Simulation summary

compound	case	method	remark	result
Pca2_1 Hf0.5Zr0.5O2 (111) slab in vacuum (6 cation layers)	polar axis c, Hf and Zr in alternate planes, 1×2 cell, with 2 × (OH⁻ added on the positive face and H⁺ added on the negative face), doped with 2 Y for Hf and 1 O vacancy per 91 Å² cell, dopants in the middle layers	r2SCAN+rVV10	not checked against measurements	mean change on doping in the bond vectors of cation layer 1 (counted from the polarization's positive face) 0.02 Å; mean change on doping in the bond vectors of cation layer 2 (counted from the polarization's positive face) 0.04 Å; mean change on doping in the bond vectors of cation layer 3 (counted from the polarization's positive face) 0.16 Å; mean change on doping in the bond vectors of cation layer 4 (counted from the polarization's positive face) 0.19 Å; mean change on doping in the bond vectors of cation layer 5 (counted from the polarization's positive face) 0.05 Å; mean change on doping in the bond vectors of cation layer 6 (counted from the polarization's positive face) 0.02 Å
otherwise H-passivated Si(001)-2×1 surface	reaction Sb(CH3)3(g) → Sb(CH3)2* + CH3* (dissociative adsorption) at neighbouring atoms of two dimers in one row (bare Si and bare Si), 2.36 nm² cell	r2SCAN+rVV10	this method missed its lab check on barriers	activation barrier (from the adsorbed state) 1.33 eV; transition-state energy (relative to the separated reactants) -0.08 eV; reverse barrier 2.93 eV